According to r²SCAN+rVV10, lecontite (NH₄NaSO₄·2H₂O) has a volume of 9.2 Å3/atom.